NaInCl₄ (space group R-3m, rhombohedral) / GGA-PBEsol (remark: doubtful) / mh* (harmonic average over directions): 1.782 mₑ
Sr₂HfTiO₆ (space group Pmm2, orthorhombic) / GGA-PBE (remark: doubtful) / mh* (harmonic average over directions): 1.402 mₑ
Ga₄Te₃Se (space group P3m1, trigonal) / PBE+D3(BJ) (remark: doubtful: the gap is so narrow that the bands may be inverted) / mh* (harmonic average over directions): 0.132 mₑ
BiScN₂ (space group C2/m, monoclinic) / GGA-PBEsol / mh* (harmonic average over directions): 0.389 mₑ
tetragonal ZrO₂, -2.4% biaxial strain parallel to (110) / revPBE (remark: doubtful) / mh* (harmonic average over directions): 1.436 mₑ
Hf₂Zr₃O₁₀ (space group R-3m, rhombohedral), at a pressure of 2 GPa / PW91 / mh* (harmonic average over directions): 0.706 mₑ
PbCdS₂O₆ (space group Pm, monoclinic), +1.5% (001) biaxial strain, out-of-plane dimension fixed / GGA-PBEsol / mh* (harmonic average over directions): 1.528 mₑ / strain energy per atom: 1.509 meV atom⁻¹ / mean in-plane normal stress in the tension-positive convention: 1.521 GPa
Sr₄SiIBr₃ (space group P-43m, cubic) / rSCAN / mh* (harmonic average over directions): 0.502 mₑ
MgZn₂O₃ (space group C2/m, monoclinic), +1.5% (001) biaxial strain, out-of-plane dimension fixed / GGA-PBEsol (remark: doubtful) / mh* (harmonic average over directions): 1.663 mₑ
In₃GaSe₄ (space group P3m1, trigonal), -2% biaxial strain parallel to (0001) / PBE+D3(BJ) / mh* (harmonic average over directions): 0.202 mₑ
open-framework Si (Si24), -3.6% strain applied along the [010] axis / vdW-DF-C09 (remark: doubtful: the gap is so narrow that the bands may be inverted) / mh* (harmonic average over directions): 0.293 mₑ [observed: unstrained Si (Fd-3m): hole mass 0.49 m_e (300 K)]
BaPbTi₂O₆ (space group P4/mmm, tetragonal) / r²SCAN (remark: doubtful) / mh* (harmonic average over directions): 1.106 mₑ
ScIn3O6 (space group R3), on the lattice of In3GaO6 / GGA-PBEsol (remark: doubtful) / mh* (harmonic average over directions): 1.782 mₑ
YBiTa₂O₄S₄, freestanding sheet / GGA-PBEsol / mh* (harmonic average over directions): 0.397 mₑ
NaLiCu2S2 (space group Immm) / r²SCAN / mh* (harmonic average over directions): 1.164 mₑ
InNbO4 (space group Cmmm) / GGA-PBEsol / mh* (harmonic average over directions): 1.916 mₑ
perovskite NaZnF₃ / r²SCAN (remark: doubtful) / mh* (harmonic average over directions): 1.613 mₑ
trigonal Se (space group P3₁21, trigonal), +2% strain applied along the [11-20] axis / GLLB-SC (remark: doubtful) / mh* (harmonic average over directions): 0.416 mₑ [observed: unstrained Se (trigonal, P3121): hole mass 1.4 m_e (density-of-states)]
KBiZrTiO6 (space group Cm) / r²SCAN / mh* (harmonic average over directions): 1.013 mₑ
ScInN2 (space group R-3m) / RPBE / mh* (harmonic average over directions): 0.429 mₑ
CuPt-ordered Ga₂PAs / PBE+D3 / mh* (harmonic average over directions): 0.121 mₑ
Pb₆Se₅Te (space group P-6m2, hexagonal) / GGA-PBEsol / mh* (harmonic average over directions): 0.283 mₑ
TiSiO₄ (space group P2, monoclinic), +3% (100) biaxial strain, out-of-plane dimension fixed / PBEsol+U (remark: doubtful: the result may have an error that comes from the set-up or the analysis) / mh* (harmonic average over directions): 2.761 mₑ
Mg₄SnSiO₈ (space group P2/m, monoclinic) / GGA-PBE / mh* (harmonic average over directions): 2.316 mₑ